compound, symmetry, method, atomic volume [Å³ per atom]
BaSrHgGe, P4/nmm, SevenNet-l3i5 (machine-learned potential), 33